Simulation summary

In-Ga-O in the amorphous phase (In:Ga at. ratio 2:1), O atom (neighbours Ga at 1.84 Å (which has 5 O), In at 2.06 Å (7 O), In at 2.13 Å (6 O)), pristine, quenched model 2, 1 eV broadening, energies calibrated against the measured ZnO peak; LAK with a full core hole on r2SCAN geometries (remark: such values missed their lab check; a learned potential made the glass); peak energy of the O K-edge absorption (5th of 5 peaks): 543.6 eV
4H-SiC (P63mc), Be on Si's site, 4H polytype, charge 0, spin 1, on the hexagonal site of Si, about Cs symmetry, nucleus: C with 1 Be at 1.85 Å and 3 Si at 1.86 to 1.88 Å, 3.14 Å from the atom with the most spin; DD-PBE0 on HSE06 geometries; isotropic ¹³C hyperfine coupling a: 14.0 MHz; axial ¹³C hyperfine coupling b (A∥ = a + 2b): 8.58 MHz; net spin on the atom (in its Voronoi cell): 0.202 electrons